DFT results

Al [P-3m1]
functional: r²SCAN
remark: with most of the surface rearranged
average surface energy γ_avg of the Wulff particle: 0.77 J/m^2
area fraction of the dominant facet family in the Wulff shape: 40 %
flatness of the crystal's equilibrium form: 1.55
elongation of the equilibrium morphology: 1
formation energy at a particle size of 5 nm: 0.160 eV atom⁻¹
experiment: Al (Fm-3m): mean surface energy 1.14 J/m² (in ultra high vacuum or helium)

UCu5 [F-43m]
functional: r²SCAN
density ρ: 10.68 g/cm3
decomposition energy (negative if stable): 22 meV atom⁻¹
energy of cohesion: 4.13 eV atom⁻¹
DOS at the Fermi level: 0.63 per eV per atom
experiment: density 10.61 g/cm³ (face-centered cubic)

Nb4MoGe5Sb5 [P4/nmm]
functional: r²SCAN
density ρ: 8.41 g/cm3
decomposition energy (negative if stable): 24 meV atom⁻¹
energy of cohesion: 4.52 eV atom⁻¹
DOS at the Fermi level: 0.21 per eV per atom

NiCo3Sn6Te6(10-11) slab [R-3]
functional: r²SCAN
surface energy γ: 0.71 J/m^2

Cs3RbLi3Te3 [P4/nmm]
functional: r²SCAN+rVV10
mean atomic volume: 39.9 Å^3/atom

langbeinite-type Rb2Mg2(SO4)3
functional: r²SCAN
density ρ: 3.36 g/cm3
decomposition energy (negative if stable): -34 meV atom⁻¹
energy of cohesion: 4.65 eV atom⁻¹

MnTa2(P2O7)3 [P2_1/c]
functional: r²SCAN+U
shear modulus: 40 GPa
Young modulus: 89 GPa

Ca7WO7 [P4/nmm]
functional: r²SCAN
mean atomic volume: 14.0 Å^3/atom